Simulation summary

Q: What does r²SCAN give for monoclinic Pd8Se2Te [C2/m, no. 12]?
A: The calculated bandgap energy is 0.00 eV.

Task: estimate the r²SCAN result for TiMnCo4 [F-43m] (remark: metallic, and in good metals electrons carry most of the heat).
Answer: ratio of bulk to shear moduli (K/G) 3.22, longitudinal speed of sound 5.66 km s⁻¹, speed of sound (transverse waves) 2.66 km s⁻¹, average sound velocity 2.99 km s⁻¹, ΘD 386 K and glass limit of κ_lat 1.1 W m-1 K-1

Task: estimate the r²SCAN result for tetragonal Ga2Sn2Sr [I4/mmm, no. 139].
Answer: ε2^inter(0.5 eV) 30, ε2^inter(0.75 eV) 13, ε2^inter(1 eV) 8.7, ε2^inter(1.25 eV) 7.1, ε2^inter(1.5 eV) 8.3 and ε2^inter(2 eV) 30

Task: estimate the r²SCAN result for GdRuO4 [P-1].
Answer: Gd 5d electron count per atom (filled states) 1.1, DOS-weighted average of E − E_VBM over occupied Gd 5d states -3.46 eV, Gd 4f electron count per atom (filled states) 7.1, DOS-weighted average of E − E_VBM over occupied Gd 4f states -2.87 eV, Ru 4d electron count per atom (filled states) 5.6 and DOS-weighted average of E − E_VBM over occupied Ru 4d states -4.28 eV

Task: estimate the r²SCAN result for monoclinic Cu2Ge(PO4)2(OH)2·4H2O [P21/c, no. 14].
Answer: magnetic moment 0.00 μB per atom

Q: What does r²SCAN give for monoclinic Cu2Se4Tl2Zr [C2/m, no. 12]?
A: The Se 4p electron count per atom (filled states) is 4.7 and the DOS-weighted average of E − E_VBM over occupied Se 4p states is -3.42 eV.

Task: estimate the r2SCAN+U+rVV10 shifted to the HSE06 gap result for monoclinic Br6CaKTi [C2/c, no. 15].
Answer: calculated absorption onset relative to the band gap 0.13 eV, direct optical absorption onset E_onset at 10 μm⁻¹ 3.96 eV, direct absorption coefficient at 589 nm 0.00 per μm and theoretical maximum power conversion efficiency of a 0.5 μm thick solar cell from direct absorption 2.4 %

Task: estimate the r²SCAN result for tetragonal Gd5In3 [I4/mcm, no. 140].
Answer: DOS(EF) 0.79 per eV per atom